DFT results

Q: What does DFT-HSE06 give for substitutional defect B_S in an unsupported 1T-HfS<sub>2</sub> sheet one monolayer thick (remark: depends on the cell's size; a lower bound, as the guest's own compounds aren't counted; not checked against measurements)?
A: The formation energy when neutral (Hf-rich, with B from α-B) is 3.16 eV and the formation energy when neutral (S-rich, with B from α-B) is 5.81 eV.

Q: What does r²SCAN on r²SCAN+rVV10 geometries give for 2H-MoSe2 (P63/mmc) with As on 1% of the Se sites (3.2×10²⁰ cm⁻³) (bulk layered crystal, periodic array of neutral dopants, at the undoped r2SCAN+rVV10 lattice, no spin-orbit coupling) (remark: the same calculation in HSE06 missed its lab check)?
A: The calculated change in the band gap on doping (between the host-like band edges) is -0.028 eV.

Task: estimate the ωB97M-V//ωB97X-D3(BJ) result for gaseous Sn(NEtMe)3 (name: tris(ethylmethylamido)tin) (remark: not checked against measurements; the ion is at best metastable).
Answer: adiabatic ionization energy 6.05 eV

Task: estimate the r²SCAN molecular dynamics result for the recoil ejection of SiBr from the surface of H-capped Si(111) (one H per first-layer Si) functionalized with 5.2 Br per nm² by displacement of H (kick along the outward normal to the group SiBr as a whole, which has 3 Si-Si bonds to the surface and whose Si lies 2.23 Å below the highest atom, 1.15 nm² cell at 0 K, one trajectory after a recoil of 16.42 eV).
Answer: force pulling the SiBr back (at 82.49 fs) 1.61 eV/Å and force pulling the SiBr back (at 95.69 fs) 1.02 eV/Å

Task: estimate the transition-state theory on HSE06-D3(BJ)//r²SCAN+rVV10 result for the reaction Mo(NtBu)2(NMe2)* + H2 → MoH(NtBu)2* + HNMe2 on amorphous SiO<sub>2</sub> substrate (OH density 4.1/nm²) after the Mo(NtBu)2(NMe2)2 precursor chemisorbs on O-H* and loses one amido ligand as dimethylamine to leave O-Mo(NtBu)2(NMe2)* (1.45 nm² cell, gas at 10 Pa) (remark: not checked against measurements; one patch of a glass that a learned potential made; the slab has a lower form).
Answer: Arrhenius activation energy of the reaction from the adsorbed state (250 °C) 1.23 eV, log10 of the rate constant of the reaction from the adsorbed state in s⁻¹ (250 °C) -1.6, log10 of the reverse rate constant in s⁻¹ (250 °C) 1.5, Arrhenius activation energy of desorption of the gaseous product (250 °C) 0.80 eV, log10 of the rate constant of desorption of the gaseous product in s⁻¹ (250 °C) 9.7 and log10 of the reaction probability per collision (250 °C) -14.1

Q: What does r²SCAN+rVV10 give for wz-AlN with a cation-site Er concentration of 33.3% (stress-free, one quasi-random Al32Er16N48 cell)?
A: The longitudinal sound speed along c at open circuit is 6.77 km/s.

Q: What does DFT-r2SCAN give for P21/c ZrO<sub>2</sub> with 12.5% of the cations replaced by Fe, charge-balanced by O vacancies at 3.12% site concentration (stress-free, one quasi-random Zr28Fe4O62 cell) (remark: not checked against measurements)?
A: The shortest edge of the pseudocubic cell is 5.119 Å, the middle edge of the pseudocubic cell is 5.205 Å and the longest edge of the pseudocubic cell is 5.297 Å.

Q: What does DD-PBE0 on r²SCAN geometries give for an added Ba atom in a-Si<sub>3</sub>N<sub>4</sub> (Fermi level at mid-gap) (remark: not checked against measurements; a learned potential made the glass; no lower charge was tried; the guest binds to a flaw of the glass in some cells)?
A: The most stable charge state is 0.00 e.

Task: estimate the DFT-HSE06 result for O vacancy in the vicinity of the a-SiO<sub>2</sub>/a-ZrO<sub>2</sub> interface (5.6 Å into the amorphous ZrO2 from interface 1, at a site bonded to 3 Zr) (remark: one site in one model; a lower structure may be missing; this method missed its lab check).
Answer: vertical level above valence band of amorphous ZrO2 (charge +2 to +1) 5.09 eV, relaxation energy after the vertical transition (charge +2 to +1) 1.06 eV, vertical level above valence band of amorphous ZrO2 (charge +1 to +2) 2.74 eV, relaxation energy after the vertical transition (charge +1 to +2) 1.29 eV and mass-weighted displacement ΔQ between the charge states (+2/+1) 3.9 amu^½ Å

Q: What does DD-PBE0 give for substitutional F at the O site in a-InGaZnO with In:Ga:Zn = 3:1:1 (remark: a learned potential made the glass; not checked against measurements; some sites trap no further electrons; some of its traps are shallow in r2SCAN, and may ionise in a larger cell)?
A: The standard deviation over sites of the transition level (+1/-1) is 0.29 eV.

Q: What does rev-vdW-DF2 give for the sublimation 1/2 Zr2(dmap)2(OiPr)6(s) → ZrC14H33NO4(g) (molecular crystal, space group P-1, 2 formula units per primitive cell, an ordered model of a disordered crystal) (remark: this method missed its lab check on differences between like compounds; this functional's sublimation energies depend on the pseudopotentials)?
A: The static sublimation energy (no vibrations) is 165.2 kJ/mol and the sublimation enthalpy at 298 K (estimated as the static energy minus 2RT) is 160.2 kJ/mol.

Q: What does rev-vdW-DF2 give for CH<sub>3</sub>C(CH<sub>2</sub>)(CH<sub>3</sub>)NH<sub>2</sub>(ads) → CH<sub>3</sub>C(CH)(CH<sub>3</sub>)NH<sub>2</sub>(ads) + H(ads) on the Rh(111) surface?
A: The C-H distance in the transition state (breaking bond) is 1.57 Å, the magnitude of the transition state's imaginary frequency (rigid slab) is 760 cm-1, the net Bader charge on the adsorbate in the transition state is -0.01 e and the zero-point correction to the forward barrier is -0.12 eV.

Q: What does r²SCAN-D4//ωB97X-D3(BJ) give for the gas-phase reaction HfCpCl3 + SiH(OSiH3)3 → Hf(Si(OSiH3)3)CpCl2 + HCl (second reactant: a molecular model of a hydride; surface modeled: silica) (remark: not checked against measurements; another of the model's groups binds in the highest saddle, which may lie too low)?
A: The activation enthalpy at 298 K (from separated reactants, singlet path) is 199.6 kJ/mol.

Task: estimate the DFT (LDA) result for Sn-doped polar orthorhombic (Pca2_1) HfO<sub>2</sub> with Sn on 6.25% of the cation sites and uncompensated vacancies on 1.56% of the O sites (stress-free, one quasi-random Hf30Sn2O63 cell) (remark: not checked against measurements).
Answer: Hill bulk modulus 218 GPa and Hill shear modulus 112 GPa

Task: estimate the ωB97X-D3(BJ) result for the product complex of the gas-phase reaction Hf(CH3)2Cp2 + SiH(OSiH3)3 → HfH(CH3)Cp2 + Si(CH3)(OSiH3)3 (singlet; second reactant: a molecular model of a hydride; surface modeled: silica).
Answer: Hf-C distance (bond that the reaction breaks) 4.37 Å, Hf-C Mayer bond order (bond that the reaction breaks) 0.00, Si-H distance (bond that the reaction breaks) 3.02 Å, Si-H Mayer bond order (bond that the reaction breaks) 0.03, Hf-H distance (bond that the reaction forms) 1.86 Å and Hf-H Mayer bond order (bond that the reaction forms) 0.88

Q: What does G0W0 from r²SCAN + r²SCAN relaxation energies give for a P<sub>O</sub> center in cubic cuprous oxide in Pn-3m (remark: spin-orbit coupling matters here, and is left out; the carriers probably lie mostly on the host's atoms; not converged with the cell's size; not checked against measurements)?
A: The transition level above valence band (0/-1) is 0.73 eV.

Task: estimate the r²SCAN on HSE06 geometries result for a V<sub>Ga</sub> center in β-gallium oxide (charge +1, spin 1, on the Ga site with 4 O at a mean 1.84 Å, about C1 symmetry, nucleus: O with 2 Ga at 1.97 to 1.99 Å, with the most spin) (remark: a lower, rearranged state exists; the state is in doubt).
Answer: quadrupole coupling eQVzz/h of ¹⁷O -14.1 MHz and net spin on the atom (in its Voronoi cell) 0.903 electrons

Task: estimate the PBEsol on rescaled r²SCAN geometries result for H trapped at a vacancy of N in TiN in Fm-3m (H next to 6 Ti, including the vacancy's formation, H taken from H2 gas, removed N referred to the pure element) (remark: not checked against measurements).
Answer: solution energy (without zero-point energy) 2.27 eV and solution energy (with zero-point energy from r2SCAN) 2.30 eV

Q: What does harmonic transition-state theory on r²SCAN+rVV10//rev-vdW-DF2 give for the reaction AlH(N(CH3)2)2* → AlH(N(CH3)2)* + N(CH3)2* on Al-terminated γ-TiAl(110) (remark: the same calculation in rev-vdW-DF2 missed its lab check on barriers; the slab's lower magnetic state isn't used)?
A: The log10 of the forward rate constant in s⁻¹ (200 °C) is 2.3, the log10 of the forward rate constant in s⁻¹ (300 °C) is 4.4, the log10 of the forward rate constant in s⁻¹ (400 °C) is 5.8, the log10 of the backward rate constant in s⁻¹ (300 °C, per site at unit coverages) is 7.1 and the log10 of the reaction probability per collision from the gas (300 °C) is 0.0.

Task: estimate the ωB97X-D3(BJ) result for gaseous Ni(CO)4 (name: tetracarbonylnickel).
Answer: Hirshfeld charge on the Ni atom -0.06 e and Hirshfeld charge on each carbonyl ligand 0.01 e

Q: What does harmonic transition-state theory on r²SCAN+rVV10//rev-vdW-DF2 give for the dissociation of adsorbed AlClI<sub>2</sub> into adsorbed AlClI and I on the Al/Co-terminated CoAl(110) surface (remark: the same calculation in rev-vdW-DF2 missed its lab check on barriers; an adsorbate has partly split; the slab's lower magnetic state isn't used)?
A: The log10 of the forward rate constant in s⁻¹ (200 °C) is 10.2, the log10 of the forward rate constant in s⁻¹ (300 °C) is 10.6 and the log10 of the forward rate constant in s⁻¹ (400 °C) is 10.9.

Task: estimate the transition-state theory on optB88-vdW//r²SCAN+rVV10 result for the reaction C6H6N* + H2O → aniline + OH* at a full inhibitor layer of aniline (bound by aniline → C6H6N* + ½ H2; 2.6 per nm²) on bare Mo(110) (1.54 nm² cell, gas at 10 Pa) (remark: r2SCAN+rVV10 missed its lab check on layers' densities and losses; the loss may only thin the layer).
Answer: log10 of the net rate per site in s⁻¹, ignoring competing reactions (150 °C) -12.9, log10 of the net rate per site in s⁻¹, ignoring competing reactions (250 °C) -10.2, log10 of the net rate per site in s⁻¹, ignoring competing reactions (350 °C) -8.5 and log10 of the net rate per site in s⁻¹, ignoring competing reactions (450 °C) -7.2

Q: What does transition-state theory on RPBE//r²SCAN+rVV10 give for the reaction OH* + N2H4 → NHNH2* + H2O (surface group's replacement) on amorphous InGaZnO<sub>4</sub> surface with 6.9 OH groups per square nanometer (1.16 nm² cell) (remark: not checked against measurements; a higher saddle may lie on the way; one patch of a glass that a learned potential made; the barrier may be largely the molecule's release from another site; the products lie above the transition state)?
A: The log10 of the rate of crossing the barrier in s⁻¹ (from the gas at 1 Torr, per free site, 200 °C) is -6.5, the log10 of the rate of crossing the barrier in s⁻¹ (from the gas at 1 Torr, per free site, 300 °C) is -5.3 and the log10 of the rate of crossing the barrier in s⁻¹ (from the gas at 1 Torr, per free site, 400 °C) is -4.4.

Q: What does r²SCAN+rVV10 + harmonic transition-state theory on rescaled r²SCAN geometries and vibrations give for Br interstitial migration in orthorhombic titanium disilicide in Fddd (at rest Br takes a site of Si and pushes that atom out, with a the shortest axis and c the longest, in the slowest direction, along [010]) (remark: not checked against measurements; the small cell strains the saddle, raising its energy; most of the impurity would be trapped at vacancies, so a measured diffusivity would be lower)?
A: The log10 of the diffusivity in m²/s (100 °C) is -39.8, the log10 of the diffusivity in m²/s (400 °C) is -25.4, the log10 of the diffusivity in m²/s (800 °C) is -18.7, the activation energy of diffusion (Arrhenius slope at 400 °C) is 2.39 eV and the log10 of the diffusion prefactor D0 in m²/s (400 °C) is -7.4.